DFT results

Within HSE06+D3(BJ), Cl4Xe (I4/m) (pressurized to 4 GPa) is found to have a theoretical Eg (direct) of 3.156 eV and a hole conductivity effective mass (directional harmonic mean) of 1.248 m0. HgMg2Te3 (Imm2) was studied in SG4, where its lowest zone-center optical phonon frequency (negative if imaginary) equals 28.53 cm^-1. Within GW (G0W0 from r2SCAN), Mg7Se5Te2 (R3m) is found to have a theoretical energy gap of 3.18 eV. Within r2SCAN+D3(BJ), CsPZn (P-6m2) is found to have a hole conductivity effective mass (directional harmonic mean) of 0.263 m0. Within HISS, Au3Ca2Co (C2/m) is found to have a density of states N(E) averaged over approximately EF ± 0.4 eV of 0.361 states/eV per atom and a maximum local spin moment of 2.020 Bohr magnetons. Within DFT-PBEsol, Ti2V6Zr (C2/m) (pressurized to 15 GPa) is found to have a density of states N(E) averaged over approximately EF ± 0.2 eV of 1.490 states/eV per atom. Within DFT-PBEsol, Ag2PbS4Sn (I222) (remark: doubtful: it relaxed to a cell whose proportions differ from the given one's by over 8%) is found to have a mean atomic volume of 22.7 Å³/atom. Within TASK, wolframite-type GaNbO4 is found to have an effective mass of electrons of 1.13 m0. Within DFT-PBEsol, Al2CoCu6Ru3 (Cm) is found to have a mean atomic volume of 12.2 Å³/atom. BInP2 (P-4m2) was studied in DFT-r2SCAN, where its mean atomic volume equals 17.8 Å³/atom. NiO6SSr2 (I4/m) was studied in SevenNet-0+D3(BJ) (machine-learned potential) (remark: doubtful), where its K0 equals 144 GPa. Au2Co2O6Te (C2/m) was studied in DFT-r2SCAN, where its mean atomic volume equals 13.9 Å³/atom. Within WC, MgPb3S3Se (R3m) (remark: doubtful: it includes the strain energy of another functional's geometry) is found to have an E_form of -0.81 eV/atom. HfTiMoS6 (R3) was studied in mBEEF, where its total magnetic moment per atom equals 0.22 μB per atom. C3Ge2Si2Sn (P1) (under biaxial strain of +2.4% in the (001) plane) was studied in r2SCAN0, where its theoretical Eg (direct) equals 1.263 eV. Within DFT-r2SCAN, CoNiSb4V2 (P-3m1) (under biaxial strain of +0.75% in the (0001) plane) is found to have a lattice parameter a of 3.782 Å, a c of 11.84 Å, a mass per unit volume of 8.000 g/cm^3, a mean nearest-neighbour distance of 2.593 Å, a shortest bond length from Ni to its first coordination sphere of 2.573 Å and a longest Ni–X distance (X = first-shell neighbor) of 2.573 Å.